Calculated properties

Crystal  Symmetry  Case  Method  Remark  Result
beta-SrSi₂  -  barium at the strontium position, 1 in 10  SOGGA  -  density of states within about 0.4 eV of the Fermi energy 0.308 states/eV per atom
(311)-oriented Ni₂B surface  Fm-3m  8.7 Å film  r2SCAN+rVV10  -  work function Φ 4.59 eV
Ti₂InN MAX phase  -  chromium at the titanium position, 1 in 16  r2SCAN meta-GGA  -  density of states within about 0.4 eV of the Fermi energy 0.510 states/eV per atom; spin polarization near E_F 1.51 %; total magnetic moment per cell 1.979 μB; largest atomic spin magnetic moment 2.521 μB
(010)-oriented Ti₆WIr₅ surface  Cmmm  6.4 Å film  HSE06 hybrid DFT  doubtful: it includes the strain energy of another functional's geometry  surface formation energy 2.28 J/m²
(001)-oriented BaMg₂Au surface  Cmcm  8.4 Å film  HSE06 hybrid DFT  doubtful: it includes the strain energy of another functional's geometry  surface formation energy 0.66 J/m²
LiPtIn2  Fm-3m  -  revTPSS  -  density of states within about 0.4 eV of the Fermi energy 0.232 states/eV per atom
Sc₈C₂O  C2/m  neutral carbon interstitial, 33-atom cell, from the pure elements  DFT (PBEsol)  -  defect formation enthalpy ΔH_f -1.93 eV
(110)-oriented RuCo₄Si₅ surface  P4/mmm  8.0 Å film  DFT (PBEsol)  -  density of states within about 0.2 eV of the Fermi energy 0.637 states/eV per atom
(11-20)-oriented Mg₅Zn surface  P-6m2  7.8 Å film  DFT (PBEsol)  -  work function Φ 3.56 eV
LiZnBO₃  P-1  germanium at the boron position (site 2 of 2), 1 in 8  r2SCAN+D3(BJ)-ATM  -  total magnetic moment per cell 1 μB; largest atomic spin magnetic moment 0.132 μB
VTe₃  P2₁/m  isolated sheet, 2 layers  rev-vdW-DF2  -  work function Φ 4.85 eV
(110)-oriented MnFe₅Ni₄ surface  P4mm  3.4 Å film  DFT (PBEsol)  -  work function Φ 4.67 eV
Ta8Pb  I4/mmm  -  r2SCAN meta-GGA  doubtful: the cell's symmetry or starting geometry may have kept it from a lower structure  cell parameter a 9.910 angstrom; lattice constant c 3.425 angstrom
Ca₃Al₂P₄  C2/c  lead at the aluminum position, 1 in 8  HSE06 hybrid DFT  -  substitution energy E_sub 3.19 eV
Li2ZrO3  Cmmm  (100) surface, 6.3 Å film  DFT (PBEsol)  -  electron affinity 2.69 eV
Co₂Ni₃Si₁₀  I4/mmm  germanium at the silicon position (site 1 of 3), 5% Ge  DFT (PBEsol)  -  density of states within about 0.4 eV of the Fermi energy 0.188 states/eV per atom